Calculated properties

| Formula | Symmetry | Functional | Electron effective mass [m₀] |
|---|---|---|---|
| hafnium tin platinum sulfide Hf2Sn2PtS10 | P-3m1 | rVV10 | 0.56 |
| calcium tin nitride CaSnN2 | P4/nmm | TASK | 0.26 |
| Ba3BeN2O | P4/mmm | GGA-PBEsol | 0.49 |
| Cs3ClI2 | P-3m1 | AM05 | 0.38 |
| Cs6OTe2 | Fm-3m | TASK | 0.43 |
| BiSbOS2 | P4/nmm | TASK | 0.16 |
| ordered CdS0.25Te0.25Se0.5 | Pc | GGA-PBEsol | 0.07 |
| indium lutetium aluminum sulfide In2LuAlS6 | R3 | r²SCAN+SOC | 0.26 |
| barium calcium zinc oxide BaCa2ZnO4 | Cmmm | r²SCAN | 0.68 |
| GaBNAs | Amm2 | r²SCAN+rVV10 | 0.57 |
| BiSb3O6 | Pc | r²SCAN+D3(BJ) | 0.55 |
| ordered TiPtGe0.5Si0.5 | R3m | AM05 | 0.54 |